Simulation summary

With DFT (r2SCAN), we obtain for an O atom (bonded to 3 In and 1 Zn; 3.96 Å from the defect) at interstitial H (charge +1; as a hydroxyl; nearest metals Zn at 2.4 Å, In at 2.5 Å, Zn at 2.7 Å, In at 2.8 Å and Ga at 2.8 Å) in amorphous In-Ga-Zn-O (In:Ga:Zn = 3:1:2) (remark: such values missed their lab check; a learned potential made the glass) a C_Q (e²qQ/h) of ¹⁷O of 2.11 MHz and an EFG tensor asymmetry of 0.12.

Calculations on a Sb monomer on Al(110) with DFT-PBEsol (remark: the same calculation in r2SCAN+rVV10 missed its lab check on barriers) yield an adatom migration barrier for hopping in the most favorable direction of 0.677 eV and an E$_{exch}$, barrier for swapping with a top-layer atom of 0.731 eV.